Simulation summary

r2SCAN+rVV10//rev-vdW-DF2 run on BI3(a) → BI2(a) + I(a) on the Mo(110) surface with a preadsorbed boron density of 23.2 atoms/nm², surface cell area 1.12 nm² (remark: the same calculation in rev-vdW-DF2 missed its lab check on clean surfaces' barriers) finished: E_a,rev (from separately adsorbed products) = 0.78 eV, saddle-point energy with respect to the gaseous reactant = -1.64 eV
RPBE//rev-vdW-DF2 run on N2H4* → 2 NH2* step on Ru(0001) bearing an adlayer of 9.8 NH/nm², surface cell area 1.02 nm² (remark: the layer rearranges into a higher form than its reference, and a lower one may exist; the barrier may be too high, as the path starts above the reactants' lowest state) finished: E_a,rev (from separately adsorbed products) = 1.46 eV
r2SCAN+rVV10//rev-vdW-DF2 run on cleavage of BH* to B* + H* on Rh(111) with a preadsorbed F adlayer of areal density 13.9 nm⁻², surface cell area 1.01 nm² (remark: the same calculation in rev-vdW-DF2 missed its lab check on clean surfaces' barriers; an adsorbed atom has sunk below the surface; only an estimate, as no saddle converged; the slab's lower magnetic state isn't used) finished: E_a,rev (from separately adsorbed products) = 0.27 eV